Calculated properties

hydroxylated monoclinic ZrO2(-111), with 4.5 bridging OH per nm², F atom (bonded to Zr of the surface; one of 2 alike) of reacted XeF2 (split into Xe (with no bond to the surface) and 2 × F (on Zr)), coverage 0.75 per nm² / PBEsol ΔSCF on r²SCAN+rVV10 geometries (remark: its lab check passed, but had no case like this; other products may be lower) / F 1s core ionization energy (relative to the vacuum level of the surface with no adsorbate, calibrated using one experimental peak): 688.32 eV
CoSi(s) formation via CoH(PF3)4(g) + 1/3 Si3H8(g) → CoSi(s) + 4 PF3(g) + 11/6 H2(g) / ωB97M-V with measured sublimation enthalpies and rev-vdW-DF2's formation energy of the solid (remark: this method missed its lab check) / 298 K reaction enthalpy: -0.67 eV
a-InGaZnO4 (cooling rate 270 K/ps), 12 O atoms (those within 4 Å of the defect) at an O vacancy (charge +2; the missing O was bonded to 2 In, 1 Ga and 1 Zn; nearest metals In at 2.3 Å, Zn at 2.5 Å, In at 3.0 Å, Ga at 3.3 Å and Ga at 3.4 Å) / DFT-r2SCAN (remark: not checked against measurements; a learned potential made the glass; includes a lasting rearrangement of the glass; without the cell's charged background, about 0.2 eV higher per unit of positive charge) / average O 1s XPS binding-energy shift (initial-state approximation, referenced to the same atoms without the defect): 0.11 eV
reaction Ni(CH3CH(CH2)CH3)(tmeda)Cl* + H* → Ni(tmeda)Cl* + CH3CH(CH3)CH3* on Al/Ni-terminated NiAl(110), tmeda: tetramethylethylenediamine / optB88-vdW//rev-vdW-DF2 (remark: the same calculation in rev-vdW-DF2 missed its lab check; further bonds break past the saddle) / transition-state energy relative to the separately adsorbed reactants: 0.82 eV
interstitial H in amorphous In-Ga-Zn oxide (In:Ga:Zn = 10:1:1) / DFT-r2SCAN (remark: a learned potential made the glass; not checked against measurements) / σ(E_m,min) over sites, proton hop to another O, q = +1: 0.26 eV
P-doped SiGe (F-43m, 3.7×10²⁰ cm⁻³, 1.56% of Ge sites substituted), ordered alloy, periodic array of neutral dopants, at the undoped r2SCAN lattice, no spin-orbit coupling / DFT-r2SCAN (remark: not checked against measurements) / rms electron–impurity matrix element times supercell volume at momentum transfer 0.57 Å⁻¹, 0.04 eV from the band edge: 10 eV Å³
the gas-phase protolysis TaF5 + (CH3)3CNH2 → Ta((CH3)3CNH)F4 + HF / PW6B95-D3(BJ)//ωB97X-D3(BJ) (remark: the same calculation in ωB97M-V missed its lab check on transition metals' reaction enthalpies) / reaction enthalpy ΔH_r (298 K): 47.3 kJ/mol
perovskite-structured CaZrO3, (110) film at 0% biaxial strain, space group P-1 / DD-PBE0 on r²SCAN+rVV10 geometries (remark: not checked against measurements) / calculated band gap: 6.04 eV
B2 ScCd (space group Pm-3m) / RPBE / cell parameter a: 3.587 Å; vs observed: a = 3.513 Å (CsCl type, 298 K)
one Mg atom on free-standing monolayer 1T-HfSe2 with one Se vacancy in the upper face / r²SCAN+rVV10 (remark: this method missed its lab check) / E_sheet + E_free atom − E_sheet+atom at the most stable site: 1.69 eV / energy at the most stable site relative to bulk Mg: 0.12 eV / most favourable site energy, adatom on the perfect sheet taken as zero: -0.39 eV
CH3CHCH2* dissociation to CH3CHCH* + H* on Si-terminated RhSi(011), a MnP-type structure indexed with b < a < c / harmonic transition-state theory on optB88-vdW//rev-vdW-DF2 (remark: the same calculation in rev-vdW-DF2 missed its lab check on barriers) / log10 k_fwd (s⁻¹) at 200 °C: 3.8 / log10 k_fwd (s⁻¹) at 300 °C: 5.4 / log10 k_fwd (s⁻¹) at 400 °C: 6.6 / log10 of the reverse rate constant in s⁻¹ at 300 °C, per site at unit coverages: 5.0 / log10 of the reaction probability per incident gas molecule at 300 °C: -3.9
gas-phase oxidative addition CoCp(CO) + H2 → CoH2Cp(CO) / PBE0-D3(BJ)//ωB97X-D3(BJ) (remark: the same calculation in ωB97M-V missed its lab check on activation energies) / H(TS) − ΣH(isolated starting reactants) at 298 K for step 2 of 2 on the singlet path: -13.9 kJ/mol